{"compound": "Zr2Ti3Os", "space_group": "R-3m", "system": "(12-32) surface", "method": "DFT-r2SCAN", "work function φ [eV]": 3.51}
{"compound": "Hf3K2Se6(130)", "space_group": "No. 12", "method": "DFT-r2SCAN", "work function φ [eV]": 3.19}
{"compound": "GaPdMgLi(110)", "space_group": "No. 216", "method": "r²SCAN+rVV10", "work function φ [eV]": 4.07}
{"compound": "Sn5Co3Ge(010)", "space_group": "No. 12", "method": "DFT-r2SCAN", "work function φ [eV]": 4.51}
{"compound": "Ti3GaN2(10-10)", "space_group": "No. 194", "method": "DFT-PBEsol", "work function φ [eV]": 3.65}
{"compound": "Al2Pd2La(103)", "space_group": "No. 129", "method": "DFT-r2SCAN", "work function φ [eV]": 3.76}
{"compound": "Au2Mg3Sc(010)", "space_group": "No. 26", "method": "DFT-r2SCAN", "work function φ [eV]": 3.64}
{"compound": "PdCu2Te6(11-20)", "space_group": "No. 162", "method": "r²SCAN+rVV10", "work function φ [eV]": 4.66}